Calculated properties

Calculations on electrons in ZrPdSi (Pnma) with r2SCAN+SOC (remark: The undoped crystal's own electrons and holes change the coefficient by 10 μV/K or more up to 10²⁰ per cm³ at 300 K, up to 10²¹ at 600 K and up to 10²¹ at 900 K, and the second set's often at heavier doping and lower temperature too. Those values hang on the overlap, and on giving electrons and holes the same relaxation time. HSE06 gives these bands no gap) yield a S at carrier concentration 1e+18 cm⁻³ and T = 300 K of -13 uV/K, a S at carrier concentration 1e+19 cm⁻³ and T = 300 K of -14 uV/K, a S at carrier concentration 1e+20 cm⁻³ and T = 300 K of -23 uV/K and a S at carrier concentration 1e+21 cm⁻³ and T = 300 K of -40 uV/K. With HSE06+SOC, we obtain for electrons in Ga2Al4O9 (P-3c1) a S at carrier concentration 1e+18 cm⁻³ and T = 300 K of -364 uV/K, a S at carrier concentration 1e+19 cm⁻³ and T = 300 K of -178 uV/K and a S at carrier concentration 1e+20 cm⁻³ and T = 300 K of -54 uV/K. Calculations on holes in MgWO4 (P2/c) with HSE06+SOC yield a S at carrier concentration 1e+18 cm⁻³ and T = 300 K of 608 uV/K, a S at carrier concentration 1e+19 cm⁻³ and T = 300 K of 411 uV/K, a S at carrier concentration 1e+20 cm⁻³ and T = 300 K of 224 uV/K and a S at carrier concentration 1e+21 cm⁻³ and T = 300 K of 104 uV/K. With HSE06+SOC, we obtain for electrons in the conduction band of LaWBO₆ (P2₁) a S at carrier concentration 1e+18 cm⁻³ and T = 300 K of -686 uV/K, a S at carrier concentration 1e+19 cm⁻³ and T = 300 K of -488 uV/K, a S at carrier concentration 1e+20 cm⁻³ and T = 300 K of -291 uV/K and a S at carrier concentration 1e+21 cm⁻³ and T = 300 K of -100 uV/K. With r2SCAN+SOC, we obtain for free holes in ZnBe₂S₃ (Fdd2) a S at carrier concentration 1e+18 cm⁻³ and T = 300 K of 563 uV/K, a S at carrier concentration 1e+19 cm⁻³ and T = 300 K of 368 uV/K, a S at carrier concentration 1e+20 cm⁻³ and T = 300 K of 194 uV/K and a S at carrier concentration 1e+21 cm⁻³ and T = 300 K of 67 uV/K. Calculations on electrons in Cu2MgSn3S8 (R-3m) with HSE06+SOC yield a S at carrier concentration 1e+18 cm⁻³ and T = 300 K of -428 uV/K, a S at carrier concentration 1e+19 cm⁻³ and T = 300 K of -264 uV/K, a S at carrier concentration 1e+20 cm⁻³ and T = 300 K of -124 uV/K and a S at carrier concentration 1e+21 cm⁻³ and T = 300 K of -30 uV/K. With r2SCAN+SOC, we obtain for free holes in PON (phosphorus oxynitride) (Cc) a S at carrier concentration 1e+18 cm⁻³ and T = 300 K of 577 uV/K, a S at carrier concentration 1e+19 cm⁻³ and T = 300 K of 380 uV/K, a S at carrier concentration 1e+20 cm⁻³ and T = 300 K of 194 uV/K and a S at carrier concentration 1e+21 cm⁻³ and T = 300 K of 83 uV/K. With r2SCAN+SOC, we obtain for free holes in BeGeN₂ (I4̄2d) a S at carrier concentration 1e+18 cm⁻³ and T = 300 K of 613 uV/K, a S at carrier concentration 1e+19 cm⁻³ and T = 300 K of 416 uV/K, a S at carrier concentration 1e+20 cm⁻³ and T = 300 K of 230 uV/K and a S at carrier concentration 1e+21 cm⁻³ and T = 300 K of 86 uV/K. Calculations on holes in TeSeO (P21/m) with r2SCAN+SOC yield a S at carrier concentration 1e+18 cm⁻³ and T = 300 K of 521 uV/K, a S at carrier concentration 1e+19 cm⁻³ and T = 300 K of 326 uV/K, a S at carrier concentration 1e+20 cm⁻³ and T = 300 K of 153 uV/K and a S at carrier concentration 1e+21 cm⁻³ and T = 300 K of 53 uV/K. Calculations on electrons in the conduction band of AgInGeS₄ (I4̄) with HSE06+SOC yield a S at carrier concentration 1e+18 cm⁻³ and T = 300 K of -324 uV/K, a S at carrier concentration 1e+19 cm⁻³ and T = 300 K of -145 uV/K and a S at carrier concentration 1e+20 cm⁻³ and T = 300 K of -39 uV/K. Calculations on electrons in the conduction band of Cu₂WO₄ (P1̄) with r2SCAN+SOC (remark: The undoped crystal's own electrons and holes change the coefficient by 10 μV/K or more up to 10¹⁸ per cm³ at 900 K, and the second set's often at heavier doping and lower temperature too. Those values hang on the gap, and on giving electrons and holes the same relaxation time. r2SCAN usually makes a gap too narrow. HSE06 gives these bands a gap of 2.29 eV) yield a S at carrier concentration 1e+18 cm⁻³ and T = 300 K of -697 uV/K, a S at carrier concentration 1e+19 cm⁻³ and T = 300 K of -499 uV/K, a S at carrier concentration 1e+20 cm⁻³ and T = 300 K of -304 uV/K and a S at carrier concentration 1e+21 cm⁻³ and T = 300 K of -127 uV/K. With r2SCAN+SOC, we obtain for electrons in the conduction band of HfTiO₄ (hafnium titanate) (Cmmm) a S at carrier concentration 1e+18 cm⁻³ and T = 300 K of -579 uV/K, a S at carrier concentration 1e+19 cm⁻³ and T = 300 K of -386 uV/K, a S at carrier concentration 1e+20 cm⁻³ and T = 300 K of -226 uV/K and a S at carrier concentration 1e+21 cm⁻³ and T = 300 K of -116 uV/K. Calculations on free holes in MgTa₂S₄ (Imm2) with HSE06+SOC yield a S at carrier concentration 1e+18 cm⁻³ and T = 300 K of 418 uV/K, a S at carrier concentration 1e+19 cm⁻³ and T = 300 K of 226 uV/K, a S at carrier concentration 1e+20 cm⁻³ and T = 300 K of 80 uV/K and a S at carrier concentration 1e+21 cm⁻³ and T = 300 K of 29 uV/K. With HSE06+SOC, we obtain for electrons in the conduction band of CaPt₃O₆ (Cmmm) a S at carrier concentration 1e+18 cm⁻³ and T = 300 K of -618 uV/K, a S at carrier concentration 1e+19 cm⁻³ and T = 300 K of -421 uV/K, a S at carrier concentration 1e+20 cm⁻³ and T = 300 K of -232 uV/K and a S at carrier concentration 1e+21 cm⁻³ and T = 300 K of -91 uV/K. With r2SCAN+SOC, we obtain for electrons in the conduction band of Cu₂ZnSnTe₂Se₂ (Fmm2) (remark: The undoped crystal's own electrons and holes change the coefficient by 10 μV/K or more up to 10²⁰ per cm³ at 300 K, up to 10²⁰ at 600 K and up to 10²⁰ at 900 K, and the second set's often at heavier doping and lower temperature too. Those values, of which some even have their sign reversed, hang on the overlap, and on giving electrons and holes the same relaxation time. r2SCAN can close a real gap. HSE06 gives these bands a gap of 0.19 eV) a S at carrier concentration 1e+18 cm⁻³ and T = 300 K of 16 uV/K, a S at carrier concentration 1e+19 cm⁻³ and T = 300 K of 12 uV/K, a S at carrier concentration 1e+20 cm⁻³ and T = 300 K of -30 uV/K and a S at carrier concentration 1e+21 cm⁻³ and T = 300 K of -22 uV/K. Calculations on free holes in coulsellite (Na₃CaMg₃AlF₁₄) with HSE06+SOC (remark: The holes are so heavy that they may hop rather than move in bands, which the calculation assumes) yield a S at carrier concentration 1e+18 cm⁻³ and T = 300 K of 797 uV/K, a S at carrier concentration 1e+19 cm⁻³ and T = 300 K of 599 uV/K, a S at carrier concentration 1e+20 cm⁻³ and T = 300 K of 400 uV/K and a S at carrier concentration 1e+21 cm⁻³ and T = 300 K of 202 uV/K.